{"formula": "C6H4ClNO", "sg": "P21, #4", "xc": "rVV10", "energy of formation [eV/atom]": -0.06}
{"formula": "ZrSe2", "sg": "P4/nmm", "xc": "DFT (r2SCAN)", "energy of formation [eV/atom]": -1.26}
{"formula": "ordered Hf0.125Zr0.875", "sg": "Immm, #71", "xc": "MACE-MPA-0 (machine-learned potential)", "energy of formation [eV/atom]": 0.03}
{"formula": "ordered Ga0.5Al0.5N", "sg": "Cm, #8", "xc": "DFT (r2SCAN)", "energy of formation [eV/atom]": -1.18}
{"formula": "Tl3Pd2Y", "sg": "P6/mmm, #191", "xc": "DFT-LDA", "remark": "doubtful: it includes the strain energy of another functional's geometry", "energy of formation [eV/atom]": -0.18}
{"formula": "C4O6", "sg": "P21/c, #14", "xc": "r2SCAN+D3(BJ)", "remark": "doubtful: it includes the strain energy of another functional's geometry", "energy of formation [eV/atom]": -0.75}
{"formula": "RuCo8", "sg": "I4/mmm, #139", "xc": "hybrid DFT (HSE06)", "energy of formation [eV/atom]": -0.11}
{"formula": "GaScBr6", "sg": "Fm-3m, #225", "xc": "hybrid DFT (HSE06)", "remark": "doubtful: it includes the strain energy of another functional's geometry", "energy of formation [eV/atom]": -1.18}
{"formula": "GeC", "sg": "R3m, #160", "xc": "PET-MAD-S 1.6 (machine-learned potential)", "energy of formation [eV/atom]": 0.35}
{"formula": "Nb4W2Si3Ge", "sg": "Immm", "xc": "SOGGA", "remark": "doubtful: it includes the strain energy of another functional's geometry", "energy of formation [eV/atom]": -0.54}
{"formula": "Ga2ZnSiO6", "sg": "P-6m2, #187", "xc": "DFT-LDA", "remark": "doubtful: it includes the strain energy of another functional's geometry", "energy of formation [eV/atom]": -2.10}
{"formula": "SbGa3N2P2", "sg": "P3m1", "xc": "MS-B86bl", "remark": "doubtful: it includes the strain energy of another functional's geometry", "energy of formation [eV/atom]": 0.13}
{"formula": "RuPtNi4Si6", "sg": "Pmm2", "xc": "DFT (PBEsol)", "energy of formation [eV/atom]": -0.57}
{"formula": "VSn3S3Se5", "sg": "Pm", "xc": "PET-OMat-S (machine-learned potential)", "remark": "doubtful: it includes the strain energy of another functional's geometry", "energy of formation [eV/atom]": -0.40}
{"formula": "AlFeMnW", "sg": "F-43m, #216", "xc": "DFT (PBEsol)", "energy of formation [eV/atom]": -0.29}
{"formula": "ordered Cs0.2Na0.8Cl", "sg": "Immm, #71", "xc": "DFT (PBEsol)", "energy of formation [eV/atom]": -1.82}